Calculated properties

RPBE//rev-vdW-DF2 run on loss of one F atom from adsorbed BHF2 to the W(110) surface, leaving BHF* and F* (remark: not checked against measurements) finished: energy of reaction with all species adsorbed separately = -0.35 eV
rev-vdW-DF2 run on reaction Rh(MeCp)(chd)(g) → Rh(s) + 33/4 C(s) + 15/4 CH4(g), chd: 1,3-cyclohexadiene (remark: this method missed its lab check, putting depositions too far uphill) finished: E_elec(products) − E_elec(reactants) = -4.95 eV, reaction Gibbs energy at 200 °C with all gaseous species at partial pressures of 1 bar = -6.70 eV, reaction Gibbs energy at 300 °C with all gaseous species at partial pressures of 1 bar = -7.03 eV, reaction Gibbs energy at 400 °C with all gaseous species at partial pressures of 1 bar = -7.34 eV